Simulation summary

formula & symmetry & method & result & lab value \\
\hline
CoGa2S4 & I-4 & hybrid DFT (HSE06) & computed minimum vertical gap between the valence and conduction bands 3.25 eV & - \\
PtIn$_6$Ge$_2$O$_9$ & Fm$\bar{3}$m & DFT (r2SCAN) & density 7.56 g/cm^3; energy relative to competing phases -27 meV atom⁻¹; E$_{coh}$ 4.59 eV per atom & - \\
high-temperature clinoenstatite (MgSiO3) & C2/c & DFT (r2SCAN) & density 3.10 g/cm^3; energy relative to competing phases 7 meV atom⁻¹; E$_{coh}$ 6.04 eV per atom & MgSiO3 (phase not stated): density = 3.19 g/cm³ (monoclinic) \\
Dy$_5$Co$_2$Au & I4/mcm & DFT (r2SCAN) & compression modulus 67 GPa & - \\